Computed values

DFT-r2SCAN predicts that Hf2Ta4Al7 (space group R-3m) (remark: the magnetic order is undecided) has a magnetic moment of 0.04 μB per atom. DFT-r2SCAN gives Ba7Zr8O24 (space group Pm-3m) a calculated band gap of 0.00 eV.